1. SnTl2ZnAs4 in I-42m, #121, on the lattice of ZnIn2SnAs4: PET-OMat-S (machine-learned potential) lowest zone-centre optic mode frequency (negative when imaginary) 30.00 cm-1
2. ordered Ga0.75Al0.25P in P-4m2, #115: GFN1-xTB (tight binding) volume 22.2 Å³/atom